Computed values

[HISS] monoclinic ZrO2 (P21/c), Fe on Zr's site, net spin 5 μB at charge -1 and 4 μB at charge -2 (remark: the host also self-traps holes; such values missed their lab check): vertical emission energy if radiative (hole capture at charge -2) = 2.66 eV, vertical photoionization energy (hole release from charge -1) = 4.75 eV